r²SCAN+rVV10 run on monoclinic BiMnO3 in #15 finished: heat of formation = -1.75 eV atom⁻¹
B3LYP run on rock-salt RbI in Fm-3m finished: heat of formation = -1.73 eV atom⁻¹ [experimental value: formation enthalpy -328 kJ/mol (298 K)]